Computed values

crystal & symmetry & system & theory & remark & ²⁷Al Fermi contact coupling A$_{iso}$ [MHz] & ²⁷Al anisotropic hyperfine constant b (A∥ = a + 2b) [MHz] \\
\hline
wurtzite AlN & P63mc & Be on Al's site next to Ti on Al's site, charge -1, spin 1/2, about Cs symmetry, nucleus: Al with 4 N at 1.87 to 1.92 Å, 3.26 Å from the atom with the most spin, mean of 2 alike & DD-PBE0 on HSE06 geometries & the isotropic part lacks core polarization & 11.0 & 0.97 \\